Simulation summary

r²SCAN+rVV10 gives GaEt3 adsorbed on fluorinated monoclinic HfO2(001), with 7.6 bridging F per nm² (non-dissociative adsorption, θ = 0.95 nm⁻²) (remark: one of several forms of this termination; the surface is metastable, as it has a lower form) a shortest bond from adsorbate C to surface Hf of 2.73 Å, a shortest bond from adsorbate H to surface Hf of 2.33 Å, a shortest bond from adsorbate Ga to surface O of 2.05 Å, a largest change in Ga-C bond length on adsorption of 0.096 Å and a largest change in C-H bond length on adsorption of 0.015 Å.